Simulation summary

amorphous InGaZnO4 of low density (5.24 g/cm³), O atom (bonded to 1 In and 2 Ga; 2.84 Å from the defect) at interstitial H (charge -1; as H on metal; nearest metals Ga at 1.6 Å, Ga at 2.5 Å, In at 2.7 Å, Ga at 3.2 Å and Ga at 3.8 Å) by r²SCAN (remark: such values missed their lab check; a learned potential made the glass; usually not the lowest form at this charge) → ¹⁷O quadrupolar coupling constant C_Q 5.23 MHz, quadrupole asymmetry parameter η 0.61